SiH(CH₃)₃ adsorbed on Br-precovered Mo(110) with 5.3 Br atoms per nm², surface cell area 1.12 nm²; RPBE//rev-vdW-DF2 (remark: the same calculation in rev-vdW-DF2 missed its lab check on clean surfaces; the layer rearranges into a higher form than its reference, and a lower one may exist; an adsorbed state may be short-lived; it may split as it lands; it binds differently on the clean surface); coverage-induced change in adsorption energy from the clean surface (positive if weaker) 0.31 eV